First-principles data

- Al1 N3 Sc2 (space group P-3m1, trigonal), ordered, space group P3m1, 17% unlike pairs: MACE-MPA-0 (machine-learned potential) atomic volume 11 Å³ per atom
- Al2 Ga1 In1 Se6 (space group R3, rhombohedral): HSE06@PBE calculated bandgap 1.0 eV
- Hf1 O8 Si2 Zr1 (space group Imm2, orthorhombic): HSE06@PBE calculated minimum direct band gap 5.108 eV
- defect chalcopyrite HgGa2Se4 (space group I-4, tetragonal), +1% equibiaxial strain in (001): PET-MAD-S 1.6 (machine-learned potential) E_strain 0.687 meV/atom, mean in-plane stress σ∥ (positive = tensile) 0.419 GPa
- Al1 As3 Ga1 In1 (space group P3m1, trigonal): PBE atomic volume 26 Å³ per atom
- O3 Pb1 Ti1 (space group Pm-3m, cubic), constrained to the PbZrO3 lattice: GW (G0W0@PBE) calculated bandgap 2.4 eV
- Ca2 Hf1 O6 V1 (space group P4/mmm, tetragonal): PET-OMat-S (machine-learned potential) atomic volume 13 Å³ per atom
- N5 Ta3 (space group Cmcm, orthorhombic), -1.6% equibiaxial strain in (001): PBE longest N bond length in the first coordination shell 2.251 Å, out-of-plane strain normal to (001) 1.302 %